Calculated properties

r²SCAN run on Ga4 Mg7 (P-6m2, no. 187) finished: bulk modulus = 52 GPa
r²SCAN run on N4 Ti3 V1 (P6_3/mmc, no. 194) finished: net magnetic moment = 0.00 μB per atom